DFT results

C28H26N4O10S2 [P-1] was studied in r2SCAN+rVV10 shifted to the HSE06 gap, where its n(589 nm) at 33° from the b axis equals 1.60, its 589 nm refractive index along an indicatrix axis inclined at 47° to a equals 1.95 and its refractive index (589 nm, 35° from c) equals 2.68.